Calculated properties

r²SCAN predicts that AcAs4K2LaLi4 (C2/m) (-0.5% biaxial strain in the (001) plane) has a longest La bond length in the first coordination shell of 3.410 Å and an out-of-plane strain normal to (001) of 0.242 %. r²SCAN gives LaSe2 (Immm) a longest La bond length in the first coordination shell of 3.259 Å.